Simulation summary

According to rev-vdW-DF2, the reaction Hhfac* → hfac* + H* on Rh(211) (Hhfac: hexafluoroacetylacetone (enol), hfac: hexafluoroacetylacetonate) (remark: this method missed its lab check) has an activation energy from the adsorbed reactant of 0.89 eV and a transition-state energy relative to the gas-phase reactant of -1.28 eV. According to RPBE//rev-vdW-DF2, Mo(CH2CHCH2)(CO)(a) → Mo(CO)(a) + CH2CHCH2(a) on the molybdenum (111) surface (remark: the saddle has no imaginary mode on a rigid slab; DFT didn't follow the whole path) has an activation energy from the adsorbed reactant of 0.82 eV. According to optB88-vdW//rev-vdW-DF2, BHF2(ads) → BHF(ads) + F(ads) on the W(110) surface (remark: the same calculation in rev-vdW-DF2 missed its lab check) has an activation energy from the adsorbed reactant of 0.28 eV and a transition-state energy relative to the gas-phase reactant of -0.87 eV. At the optB88-vdW//rev-vdW-DF2 level, CCN* → C2* + N* on Al/Ni-terminated NiAl(110) (remark: the same calculation in rev-vdW-DF2 missed its lab check) shows an activation energy from the adsorbed reactant of 1.94 eV. According to optB88-vdW//rev-vdW-DF2, the reaction SiH3SiH2* → SiH3* + SiH2* on Si/Ti-terminated C54-TiSi2(131) (axes a < b < c) (remark: the same calculation in rev-vdW-DF2 missed its lab check; an adsorbate has partly split) has an activation energy from the adsorbed reactant of 0.07 eV. At the RPBE//rev-vdW-DF2 level, the reaction Ru(PF3)3* → Ru(PF3)2* + PF3* on Ru/Si-terminated CsCl-type RuSi(110) shows an activation energy from the adsorbed reactant of 1.04 eV. At the RPBE//rev-vdW-DF2 level, the reaction SiI2N(C(CH3)(NCH(CH3)2))(CH(CH3)2)* → SiIN(C(CH3)(NCH(CH3)2))(CH(CH3)2)* + I* on Si-terminated CoSi2(111) shows an activation energy from the adsorbed reactant of 0.06 eV. According to optB88-vdW//rev-vdW-DF2, OSiO(ads) → SiO(ads) + O(ads) on the Ru(0001) surface (remark: the same calculation in rev-vdW-DF2 missed its lab check) has an activation energy from the adsorbed reactant of 0.73 eV. At the rev-vdW-DF2 level, the transfer of one H atom from adsorbed Cp to the Si-terminated TaSi2(10-12) surface to leave adsorbed cyclo[CCHCHCHCH] (remark: this method missed its lab check) shows an activation energy from the adsorbed reactant of 0.96 eV. According to optB88-vdW//rev-vdW-DF2, the Al(CH3)ClF* → AlClF* + CH3* reaction on aluminum-terminated γ-TiAl(110) (remark: the same calculation in rev-vdW-DF2 missed its lab check) has an activation energy from the adsorbed reactant of 0.62 eV and a transition-state energy relative to the gas-phase reactant of -1.20 eV. At the optB88-vdW//rev-vdW-DF2 level, the surface reaction MoO(NH)(OH)(ads) → MoO2(NH)(ads) + H(ads) on the Mo/N-terminated (001) plane of β-Mo2N (remark: the same calculation in rev-vdW-DF2 missed its lab check; the program warned about an electronic state) shows an activation energy from the adsorbed reactant of 0.84 eV. At the rev-vdW-DF2 level, the reaction Zn(C2H5)F* → ZnF* + C2H5* on Ir(111) (remark: this method missed its lab check) shows an activation energy from the adsorbed reactant of 0.30 eV and a transition-state energy relative to the gas-phase reactant of -1.03 eV. At the RPBE//rev-vdW-DF2 level, the reaction Al(N(CH3)2)2(Me-amd)* → Al(N(CH3)2)(Me-amd)* + N(CH3)2* on Al-terminated RuAl(100) (Me-amd: N,N'-dimethylacetamidinate) shows an activation energy from the adsorbed reactant of 0.81 eV and a transition-state energy relative to the gas-phase reactant of 0.15 eV. According to r2SCAN+rVV10//rev-vdW-DF2, CHNH2* → CNH2* + H* on Al/Rh-terminated RhAl(110) (remark: the same calculation in rev-vdW-DF2 missed its lab check) has an activation energy from the adsorbed reactant of 0.63 eV. At the rev-vdW-DF2 level, CH3CC* → CH2CC* + H* on Al/Co-terminated CoAl(110) (remark: this method missed its lab check) shows an activation energy from the adsorbed reactant of 0.99 eV. According to optB88-vdW//rev-vdW-DF2, the splitting of adsorbed CH3Br into adsorbed CH3 and one bromine adatom on the nitrogen-terminated (10-11) plane of epsilon-phase TaN (remark: the same calculation in rev-vdW-DF2 missed its lab check) has an activation energy from the adsorbed reactant of 0.19 eV and a transition-state energy relative to the gas-phase reactant of -1.14 eV.